DFT results

monoclinic C15H13Cl2N5Zn (space group No. 15) by r²SCAN+rVV10 -> nearest-neighbour bond length d(N–H) 1.02 Å, nearest-neighbour bond length d(C–H) 1.08 Å, nearest-neighbour bond length d(C–N) 1.34 Å, nearest-neighbour bond length d(Zn–N) 2.08 Å, nearest-neighbour bond length d(H–Cl) 2.21 Å